| compound | symmetry | system | method | remark | result |
|---|---|---|---|---|---|
| ULi$_4$O$_5$ | I4/m | - | MACE-MPA-0 (machine-learned potential) | - | volume 10.3 Å³/atom |
| AlFe$_3$Mo$_2$ | P4/mmm | - | PET-OMat-S (machine-learned potential) | - | volume 12.9 Å³/atom |
| PdCoIr$_2$Si$_2$ | P3m1 | under biaxial strain of -3% in the (0001) plane | r²SCAN | - | density of states within about 0.4 eV of the Fermi level 0.508 states/eV per atom; spin polarisation near the Fermi level -31.70 %; largest spin moment on one atom 1.759 μB; energy relative to the unstrained cell 26.55 meV/atom; mean in-plane stress, positive in tension -9.988 GPa |
| NbMn2S6 | C2/m | - | HSE | - | net moment 0.76 μB/atom |
| In$_3$Cs$_2$I$_2$Br$_3$ | C2/m | - | GGA-PBEsol | - | hole mass (harmonic mean over directions) 0.790 m_e |
| AlGa$_4$BN$_6$ | P3m1 | - | PET-OMat-S (machine-learned potential) | without LO-TO splitting | top optical phonon 1107 cm-1 |
| CdScSbS | R3m | - | MACE-MPA-0 (machine-learned potential) | - | volume 30.9 Å³/atom |
| ScHI$_2$ | R3m | - | mTASK | - | hole mass (harmonic mean over directions) 1.125 m_e |
| Fe$_4$Mn | C2/m | under biaxial strain of +3.6% in the (001) plane | GGA-PBEsol | - | lattice constant a 11.98 Å; lattice constant b 4.104 Å; lattice constant c 2.368 Å; density 8.050 g/cm³; mean distance to the nearest neighbour 2.368 Å; shortest distance from Fe to its first shell of neighbours 2.368 Å |
| Cu$_5$Ag$_2$ | I4/mmm | I4/mmm symmetry prior to optimization | SevenNet-l3i5 (machine-learned potential) | - | volume 13.6 Å³/atom |
| AlCuPtMn | F-43m | all spins aligned parallel | GGA-PBEsol | - | lattice constant a 5.995 Å; density 10.50 g/cm³; mean distance to the nearest neighbour 2.596 Å |
| Cu$_4$Ni$_5$Co | P4/mmm | - | PBEsol+DMFT | - | largest lasting moment of a d shell in the paramagnet 1.049 μB; largest instantaneous moment of a d shell 1.661 μB; mass enhancement of the quasiparticles 2.248 |
| CSi$_3$ | P3m1 | - | PET-OMat-S (machine-learned potential) | - | volume 14.8 Å³/atom |
| Sc4Sb3Se | Cmmm | - | r²SCAN | - | volume 24.3 Å³/atom |
| BaSBr | Immm | - | GGA-PBEsol | doubtful | hole mass (harmonic mean over directions) 3.205 m_e |
| Bi$_2$Ca$_2$Sr$_2$Se | I4/mmm | external pressure of 4 GPa | r2SCAN+rVV10 | - | median energy of the optical transitions 3.304 eV |